Cr3Co6In2Ga (space group Immm) by hybrid DFT (HSE06) (remark: doubtful) -> energy of mixing ΔE_mix (reference states: CrCo₂In and CrCo₂Ga, both in space group Fm-3m) 7.522 meV atom⁻¹